Task: estimate the rev-vdW-DF2 result for CdIn2GeSb3As in Cm (remark: doubtful: it includes the strain energy of another functional's geometry).
Answer: excess enthalpy over a mechanical mixture of I-42m CdIn2GeAs4 and I-42m CdIn2GeSb4 8.225 meV atom⁻¹